First-principles data

GeSi₅N₈ (I-4, #82), Ga_Si (site 2 of 2), 1 of 10 replaced by r²SCAN (remark: doubtful: it includes the strain energy of another functional's geometry) → substitution energy 3.28 eV
MgCdPI (P3m1), neutral P-on-I antisite, under -1% of biaxial strain in the (0001) plane (on the ordered crystal's own axes), 36-atom cell, from the pure elements by PET-OMat-S (machine-learned potential) → defect formation energy 1.38 eV
tungsten iron cobalt phosphide (WFeCo₂P₂) (Pmn2₁, #31), (100) facet, 7.2 Å slab by GGA-PBEsol → mean distance to the nearest neighbour 2.229 Å, distance between the film's outermost nuclei 5.677 Å, shortest distance between two atoms 2.154 Å
Zr2CoP (P21/m), (010) surface, 3.6 Å film by CHGNet 0.3.0 (machine-learned potential) → surface energy 1.46 J/m²